## cubic cadmium telluride, interstitial Te, charge +2
r2SCAN results
remark: metastable, as the same atoms form a lower defect
Bader charge of Te (one atom 4.0 Å from the defect's centre): -0.57 e
Bader charge of Cd (one atom 4.1 Å from the defect's centre): 0.59 e
Bader charge of Cd (mean over 2 atoms 4.2 Å from the defect's centre): 0.60 e
Bader charge of Te (mean over 2 atoms 4.5 Å from the defect's centre): -0.56 e
Bader charge of Cd (one atom 4.5 Å from the defect's centre): 0.61 e
Bader charge of Te (one atom 4.7 Å from the defect's centre): -0.57 e